{"compound": "TaMo", "space_group": "Cmmm", "method": "TPSS", "density of states within about 0.4 eV of the Fermi level [states/eV per atom]": 0.776}